{"compound": "monoclinic InSe", "system": "+2.25% uniaxial strain along [010]", "method": "PET-OMAD-S+D3(BJ) (machine-learned potential)", "strain energy [meV/atom]": 2.129, "σ (uniaxial, tension positive) [GPa]": 1.184}
{"compound": "ordered Ge₂.₅Si₀.₅N₄", "space_group": "No. 82", "system": "+2% biaxial strain in the (001) plane", "method": "PET-OMAD-S (machine-learned potential)", "strain energy [meV/atom]": 6.847, "direction-averaged in-plane stress σip (positive for tension) [GPa]": 5.031}
{"compound": "rock-salt HfC", "space_group": "No. 225", "system": "-3% biaxial strain in the (001) plane, other dimensions held", "method": "PET-OMat-S (machine-learned potential)", "strain energy [meV/atom]": 45.97, "direction-averaged in-plane stress σip (positive for tension) [GPa]": -21.52}
{"compound": "Pb₂HfSnO₆", "space_group": "No. 25", "system": "+3.6% biaxial strain in the (001) plane", "method": "GGA-PBEsol", "strain energy [meV/atom]": 29.06, "direction-averaged in-plane stress σip (positive for tension) [GPa]": 9.093}
{"compound": "Ga₂AlSb₃", "space_group": "No. 12", "system": "-1% biaxial strain in the (001) plane", "method": "PET-OMat-S (machine-learned potential)", "strain energy [meV/atom]": 1.514, "direction-averaged in-plane stress σip (positive for tension) [GPa]": -1.037}
{"compound": "Mn2HfTiO6", "space_group": "R3", "system": "+1% biaxial strain in the (0001) plane", "method": "SevenNet-l3i5 (machine-learned potential)", "strain energy [meV/atom]": 2.155, "direction-averaged in-plane stress σip (positive for tension) [GPa]": 2.950}
{"compound": "ordered GaSe₀.₂₅S₀.₇₅", "space_group": "No. 156", "system": "+2.4% biaxial strain in the (0001) plane", "method": "PET-OMAD-S+D3(BJ) (machine-learned potential)", "strain energy [meV/atom]": 9.868, "direction-averaged in-plane stress σip (positive for tension) [GPa]": 2.983}
{"compound": "CdZnW₂O₈", "space_group": "No. 3", "system": "-0.8% biaxial strain in the (100) plane", "method": "PBEsol+U", "strain energy [meV/atom]": 1.060, "direction-averaged in-plane stress σip (positive for tension) [GPa]": -1.662}
{"compound": "LuLaIr₆B₄", "space_group": "No. 191", "system": "+3% uniaxial strain along [0001]", "method": "GGA-PBE", "remark": "doubtful", "strain energy [meV/atom]": 10.01}
{"compound": "ordered Al₀.₇₅In₀.₂₅P", "space_group": "No. 215", "system": "+1% uniaxial strain along [001]", "method": "GGA-PBEsol", "strain energy [meV/atom]": 0.496, "σ (uniaxial, tension positive) [GPa]": 0.771}
{"compound": "MoSTe", "space_group": "Cm", "system": "+3% uniaxial strain along [001]", "method": "PBE+D3(BJ)", "strain energy [meV/atom]": 7.615, "σ (uniaxial, tension positive) [GPa]": 3.868}
{"compound": "Zn2SSe", "space_group": "P-4m2", "system": "+2% biaxial strain in the (001) plane", "method": "LAK", "strain energy [meV/atom]": 4.051, "direction-averaged in-plane stress σip (positive for tension) [GPa]": 1.296}
{"compound": "B1 PbTe", "system": "+1.5% uniaxial strain along [001], other dimensions held", "method": "GFN1-xTB (tight binding)", "strain energy [meV/atom]": 6.476, "σ (uniaxial, tension positive) [GPa]": 4.441}
{"compound": "Y₃Sc₃InN₇", "space_group": "No. 160", "system": "-1.5% uniaxial strain along [0001]", "method": "PET-OMat-S (machine-learned potential)", "strain energy [meV/atom]": 2.858, "σ (uniaxial, tension positive) [GPa]": -4.569}
{"compound": "MgHfSi₂O₇", "space_group": "No. 5", "system": "+2.4% biaxial strain in the (010) plane, other dimensions held", "method": "PET-MAD-S 1.6 (machine-learned potential)", "strain energy [meV/atom]": 13.51, "direction-averaged in-plane stress σip (positive for tension) [GPa]": 7.561}
{"compound": "BiCl₃", "space_group": "No. 221", "system": "+2% biaxial strain in the (001) plane, other dimensions held", "method": "GGA-PBE", "strain energy [meV/atom]": 8.510, "direction-averaged in-plane stress σip (positive for tension) [GPa]": 1.635}
{"compound": "Pb₂TiSnO₆", "space_group": "No. 25", "system": "+1.5% biaxial strain in the (100) plane", "method": "MACE-MPA-0 (machine-learned potential)", "strain energy [meV/atom]": 3.023, "direction-averaged in-plane stress σip (positive for tension) [GPa]": 2.242}
{"compound": "InGaSeTe", "space_group": "No. 8", "system": "+0.75% biaxial strain in the (100) plane", "method": "PET-OMAD-S+D3(BJ) (machine-learned potential)", "strain energy [meV/atom]": 0.728, "direction-averaged in-plane stress σip (positive for tension) [GPa]": 0.582}
{"compound": "Hf₂ZrTiO₈", "space_group": "No. 21", "system": "+1.5% biaxial strain in the (001) plane", "method": "r²SCAN", "strain energy [meV/atom]": 3.648, "direction-averaged in-plane stress σip (positive for tension) [GPa]": 2.892}
{"compound": "Li₁₆TaNbP₈O", "space_group": "No. 146", "system": "+1.5% biaxial strain in the (0001) plane, other dimensions held", "method": "GGA-PBEsol", "strain energy [meV/atom]": 1.847, "direction-averaged in-plane stress σip (positive for tension) [GPa]": 1.466}
{"compound": "rock-salt CaS", "system": "-1.5% biaxial strain in the (001) plane", "method": "PET-MAD-S 1.6 (machine-learned potential)", "strain energy [meV/atom]": 5.131, "direction-averaged in-plane stress σip (positive for tension) [GPa]": -2.455}
{"compound": "La₄BiSb₃", "space_group": "No. 221", "system": "-2.25% uniaxial strain along [001], other dimensions held", "method": "SevenNet-0 (machine-learned potential)", "strain energy [meV/atom]": 6.692, "σ (uniaxial, tension positive) [GPa]": -2.782}
{"compound": "CdZn₃S₃Se", "space_group": "No. 156", "system": "+4.5% biaxial strain in the (0001) plane, other dimensions held", "method": "GGA-PBEsol", "strain energy [meV/atom]": 37.00, "direction-averaged in-plane stress σip (positive for tension) [GPa]": 5.820}
{"compound": "ordered AlP₀.₂₅Sb₀.₇₅", "space_group": "No. 25", "system": "-1% biaxial strain in the (001) plane", "method": "GGA-PBE", "strain energy [meV/atom]": 1.583, "direction-averaged in-plane stress σip (positive for tension) [GPa]": -0.929}
{"compound": "In₃BAs₄", "space_group": "No. 6", "system": "+3% uniaxial strain along [010]", "method": "DFT-LDA", "strain energy [meV/atom]": 4.946, "σ (uniaxial, tension positive) [GPa]": 2.206}
{"compound": "Mg₂GeSiN₄", "space_group": "No. 7", "system": "-0.75% uniaxial strain along [010]", "method": "PET-OMat-S (machine-learned potential)", "strain energy [meV/atom]": 0.457, "σ (uniaxial, tension positive) [GPa]": -1.691}
{"compound": "D022 Mn₃Ga", "space_group": "No. 139", "system": "+3% uniaxial strain along [100], other dimensions held", "method": "GGA-PBEsol", "remark": "doubtful", "strain energy [meV/atom]": 5.922}
{"compound": "alpha-CsCl", "space_group": "Pm-3m", "system": "+0.5% biaxial strain in the (111) plane", "method": "SevenNet-0 (machine-learned potential)", "strain energy [meV/atom]": 0.092, "direction-averaged in-plane stress σip (positive for tension) [GPa]": 0.079}
{"compound": "GeTiO₄", "space_group": "No. 164", "system": "+0.75% uniaxial strain along [11-20]", "method": "MACE-MPA-0 (machine-learned potential)", "strain energy [meV/atom]": 0.215, "σ (uniaxial, tension positive) [GPa]": 0.394}
{"compound": "CsPbIClBr", "space_group": "No. 47", "system": "+4.5% shear strain between [010] and [100]", "method": "MACE-MPA-0 (machine-learned potential)", "strain energy [meV/atom]": 1.784, "τ [GPa]": 0.286}
{"compound": "alpha-Sn", "space_group": "No. 227", "system": "+1% biaxial strain in the (001) plane, other dimensions held", "method": "GFN1-xTB (tight binding)", "strain energy [meV/atom]": 2.730, "direction-averaged in-plane stress σip (positive for tension) [GPa]": 1.203}
{"compound": "Cu2SnS3", "space_group": "Cc", "system": "-3.6% uniaxial strain along [010], other dimensions held", "method": "GGA-PBEsol", "strain energy [meV/atom]": 10.60, "σ (uniaxial, tension positive) [GPa]": -4.660}